Simulation summary

- AlSc4InN6 in P3m1: r²SCAN+D3(BJ)-ATM (remark: doubtful: it includes the strain energy of another functional's geometry) formation energy -1.7 eV per atom
- HfZrNiS4 in Cm, +1% (001) biaxial strain: DFT (PBEsol) energy relative to the unstrained cell 2.029 meV/atom, mean in-plane stress, positive in tension 1.733 GPa
- Co2Pt2CuAl in P4mm: TPSS net magnetic moment 0.6 μB per atom
- Ba2Mg2As2O in P63/mmc: PET-OMat-S (machine-learned potential) bulk modulus 47 GPa
- ordered AlP0.4As0.6 in I-4m2: PBE0 computed smallest direct gap 2.955 eV
- Ba2Bi2O2Te3 in C2/m: optB86b-vdW (remark: doubtful: it includes the strain energy of another functional's geometry) formation energy -1.5 eV per atom
- PNS in I212121: DFT (r2SCAN) volume 17 Å³ per atom
- TaNb2Co2Mo in Cmmm, on the lattice of TaNb2W2Mo: DFT (PBEsol) lowest optical phonon at the zone centre (negative if imaginary) 39.30 cm⁻¹
- Al2Ga3N4P in Imm2: hybrid DFT (HSE06) (remark: doubtful) hole mass (harmonic mean over directions) 0.373 m_e
- ordered Cd0.8Hg0.2Te in R3m: PBEsol0+SOC volume 34 Å³ per atom
- antiperovskite Sc3InN in Pm-3m: hybrid DFT (HSE06) formation energy -1.2 eV per atom
- HfRu2Sn in Fm-3m, on the lattice of TiRu2Sn: DFT (PBEsol) density of states within about 0.2 eV of the Fermi level 0.095 states/eV per atom